First-principles data

Crystal, Space group, System, Theory, Remark, Result, measured
FePtAgNi5, "P4/mmm, No. 123", -, DFT (r2SCAN), without LO-TO splitting, highest-frequency Γ mode without LO–TO splitting 280 cm-1, -
InAlSb2, "R3m, No. 160", "ε = +1.6% along [11-20], all other strain components zero", PET-OMAD-S (machine-learned potential), without LO-TO splitting, highest-frequency Γ mode without LO–TO splitting 305 cm-1, -
In5As2Sb3, "R3m, No. 160", -, WC, -, D(E) averaged from about 0.2 eV below to about 0.2 eV above EF 0.045 states/eV per atom, -
Tl6MoO12, "R-3, No. 148", -, PET-OMAD-S (machine-learned potential), without LO-TO splitting, highest-frequency Γ mode without LO–TO splitting 753 cm-1, -
CsLiMgTe2, "C2/m, No. 12", -, DFT (r2SCAN), -, frequency of the lowest Γ-point optical mode (negative values denote imaginary frequencies) 35.23 cm-1, -
B3N2P, Imm2, -, SCAN+rVV10, -, formation energy per atom -0.66 eV/atom, -
Ba2ZrPbO6, Fm-3m, -, hybrid DFT (HSE06), -, calculated Eg^dir 3.894 eV, -
Mo3WSe12, P-1, -, PET-MAD-S 1.6 (machine-learned potential), -, Hill shear modulus 45.18 GPa; Hill Young's modulus EH 109.0 GPa; Poisson's ratio (Voigt–Reuss–Hill average) 0.206; polycrystalline longitudinal sound velocity 4.333 km s⁻¹; polycrystalline shear wave velocity 2.637 km s⁻¹; Debye characteristic temperature from elastic data 306.4 K, -
Hg2Cd3S4Se, "R3m, No. 160", -, vdW-DF2, without LO-TO splitting, highest-frequency Γ mode without LO–TO splitting 257 cm-1, -
LiMn2GaO4, "I-42m, No. 121", -, BLYP, not the ground state, maximum atom-resolved spin moment 4.487 Bohr magnetons, -
Ti2Ge5C7, R3m, on the lattice of Ti2Si5C7, PET-OMat-S+D3(BJ) (machine-learned potential), without LO-TO splitting, highest-frequency Γ mode without LO–TO splitting 855 cm-1, -
CaAl3Zn, I4mm, -, DFT (r2SCAN), -, average volume per atom 19.7 Å³/atom, -
NbAgCo3Ni, R3m, -0.75% biaxial strain in the (0001) plane, CHGNet 0.3.0 (machine-learned potential), without LO-TO splitting, highest-frequency Γ mode without LO–TO splitting 281 cm-1, -
CdZn6S7, "R3m, No. 160", sheared by +3.6% between the [11-20] and [0001] axes, DFT (r2SCAN), -, frequency of the lowest Γ-point optical mode (negative values denote imaginary frequencies) 30.44 cm-1, -
HfTi2GeO8, "Cmm2, No. 35", -, hybrid DFT (HSE06), -, calculated Eg^dir 3.291 eV, -
HfNbO4, I-4m2, at 4 GPa, HSE03, -, calculated Eg 0.00 eV, -
LuO2, "P-1, No. 2", -, DFT (PBEsol), without LO-TO splitting, highest-frequency Γ mode without LO–TO splitting 963 cm-1, -
CoAl, "P2_13, No. 198", -, hybrid DFT (HSE06), -, calculated Eg 0.46 eV, "CoAl (Pm-3m): band gap = 0 eV (metallic, no gap)"
TiPd, "P2_1/m, No. 11", -, DFT (r2SCAN), -, formation energy per atom -0.56 eV/atom, -
HfInN2, "P4/mmm, No. 123", -, TM, -, average volume per atom 12.3 Å³/atom, -
CdHgS2, "Cm, No. 8", -, mBJ, -, calculated Eg 1.51 eV, -
CaPdAuP2, "I-4m2, No. 119", -, SG4, -, average volume per atom 17.2 Å³/atom, -
BaCa4Bi2O2, "Pmm2, No. 25", -, DFT (r2SCAN), -, formation energy per atom -1.92 eV/atom, -
BaBi2Te4, "R-3m, No. 166", -, rVV10, without LO-TO splitting, highest-frequency Γ mode without LO–TO splitting 132 cm-1, -
IrAl3, "Pm-3n, No. 223", -, DFT (PBEsol), -, formation energy per atom -0.60 eV/atom, -
YB2C2, "I4/mcm, No. 140", -, DFT (PBEsol), -, average volume per atom 10.0 Å³/atom, -
CoNiZn2, "I4/mmm, No. 139", -, hybrid DFT (HSE06), -, calculated Eg 0.00 eV, -
AgCu8, "I4/mmm, No. 139", under biaxial strain of +0.8% in the (001) plane, DFT (PBEsol), without LO-TO splitting, highest-frequency Γ mode without LO–TO splitting 256 cm-1, -
Pb2Mg2S3Se, Pmm2, -, DFT (PBEsol), -, average volume per atom 29.1 Å³/atom, -
Ga5PAs4, "I-4m2, No. 119", under biaxial strain of +1.6% in the (001) plane, hybrid DFT (HSE06), -, frequency of the lowest Γ-point optical mode (negative values denote imaginary frequencies) 65.91 cm-1, -
CuAlSnTe4, "I-4, No. 82", -, AM05, -, bulk modulus B 34 GPa, -
HfCuSi2, "P4/nmm, No. 129", under biaxial strain of -2.4% in the (001) plane, DFT (PBEsol), without LO-TO splitting, highest-frequency Γ mode without LO–TO splitting 378 cm-1, -